Simulation summary

When monoclinic BaP<sub>4</sub>O<sub>11</sub> (space group No. 14) is calculated with DFT (r2SCAN), the cell volume per atom is 18 Å³ per atom.
We ran DFT (r2SCAN) on orthorhombic Y<sub>6</sub>Zn<sub>5</sub>Sn (space group No. 71) and found that its density of states at the Fermi level with spin-orbit coupling is 0.79 per eV per atom.